Simulation summary

Crystal	Space group	System	Functional	Remark	Surface energy γ [J/m²]	experiment
GaP(110)	-	thickness t = 9.6 Å	PW91	-	0.8	surface energy 1.5 J/m² (single crystal, (110) face, indentation bend fracture)
TaW	Cmmm	(100) surface, 9.7 Å film	PBE	-	3.5	-
orthorhombic ZrTiSi$_4$(110)	F222, no. 22	thickness t = 6.4 Å	MACE-MPA-0 (machine-learned potential)	-	1.9	-
Al2AsSb	R3m	(11-20) surface, 10.6 Å film	PBEsol	doubtful: it includes the strain energy of another functional's geometry	0.6	-
monoclinic Ti$_2$V$_2$CN(100)	C2/m, no. 12	thickness t = 3.4 Å	MACE-MPA-0 (machine-learned potential)	-	2.4	-
bromellite (BeO)	-	(11$\bar{2}$0) slab, thickness t = 5.4 Å	Tersoff (force field)	-	0.9	-
monoclinic HfTiSi$_4$(001)	C2/m, no. 12	thickness t = 12.8 Å	r2SCAN	doubtful: it includes the strain energy of another functional's geometry	1.5	-
orthorhombic ZnSiN$_2$(010)	Pna2$_1$, no. 33	thickness t = 9.5 Å	PET-MAD-S 1.6 (machine-learned potential)	-	2.2	-
hexagonal LiBC(11$\bar{2}$0)	P6$_3$/mmc, no. 194	thickness t = 5.5 Å	PBEsol	doubtful: it includes the strain energy of another functional's geometry	3.2	-
orthorhombic Cd$_4$HgTe$_5$(100)	Imm2, no. 44	thickness t = 4.6 Å	PET-OMat-S (machine-learned potential)	-	0.1	-
full-Heusler MnNi$_2$Sn(110)	-	thickness t = 6.3 Å	PBEsol	-	1.5	-
trigonal TiNbN$_2$(11$\bar{2}$0)	P3m1, no. 156	thickness t = 9.6 Å	PBEsol	doubtful: it includes the strain energy of another functional's geometry	1.6	-